sinoite (Si2N2O), N vacancy, charge 0, spin 1/2, about C1 symmetry, nucleus: O with 2 Si at 1.62 to 1.63 Å, 1.62 Å from the atom with the most spin by HSE06 hybrid DFT (remark: a lower, rearranged state exists; the state is in doubt) -> oxygen-17 hyperfine interaction tensor eigenvalue closest to zero -34.4 MHz, intermediate-magnitude principal value of the ¹⁷O hyperfine tensor -35.6 MHz, largest-magnitude principal value of the ¹⁷O hyperfine tensor -65.8 MHz, core contribution to the ¹⁷O Fermi contact term 7.47 MHz